DFT results

SOGGA run on BaCuMnSe3 in P2_1/m, #11 (remark: doubtful: it includes the strain energy of another functional's geometry) finished: E_f = -0.85 eV per atom